DFT results

Formula & Space group & System & Functional & Remark & Energy relative to the P-3m1 order with 29% unlike pairs [meV/atom] \\
\hline
Pb2Bi2S5 & P3m1 & P3m1 order with 21% unlike pairs & PET-OMAD-S (machine-learned potential) & doubtful: it includes the strain energy of another functional's geometry & 58.37 \\
Sn₂As₂Se₅ & #164 & P3̄m1 ordering, 0% unlike pairs & PET-MAD-S 1.6 (machine-learned potential) & doubtful: it includes the strain energy of another functional's geometry & 35.28 \\